First-principles data

Crystal  Space group  System  lab value  Functional  Remark  Specific surface energy [J/m^2]
Ge1 O4 Si1 (001) surface  P2_1, monoclinic  14.1 Å thick  -  DFT (PBEsol)  -  1.57
Fe1 Ni3 (100) surface  I4/mmm, tetragonal  3.5 Å thick  -  DFT-LDA  -  3.34
rock salt RbF (001) surface  Fm-3m, cubic  16.8 Å thick  -  DFT (PBEsol)  -  0.16
theta-Al2O3 (100) surface  -  11.5 Å thick  Al2O3 (phase not stated): mean surface energy 0.905 J/m² (face)  DFT (PBEsol)  -  0.76
NaPb  P4/mmm  (110) surface, 7.1 Å film  -  MACE-MPA-0 (machine-learned potential)  -  0.32
Hg1 Sr1 (110) surface  Pm-3m, cubic  5.7 Å thick  -  DFT (PBE)  -  0.48
As1 Ga1 In2 Sb2 (11-20) surface  P3m1, trigonal  4.4 Å thick  -  DFT (PBEsol)  -  0.40
CaAl2Si2  P-3m1  (11-20) surface, 6.2 Å film  -  DFT (PBE)  doubtful: it includes the strain energy of another functional's geometry  1.01